First-principles data

r2SCAN+SOC gives a (101̄0) slab of TaPd₃ [P6₃/mmc] (14.2 Å thick) a work function φ of 4.76 eV.
SG4 gives a (100) slab of BaMgPtGe₂ [I4̄m2] (8.8 Å thick) a density of states N(E) averaged over approximately E_F ± 0.2 eV of 0.506 states/eV per atom.